DFT results

## CaY5Ag3 (Amm2)
DFT-HSE06 results
remark: doubtful: it includes the strain energy of another functional's geometry
mixing energy relative to Ca₂Ag and Y₂Ag in the P6̄2m structure: 34.31 meV/atom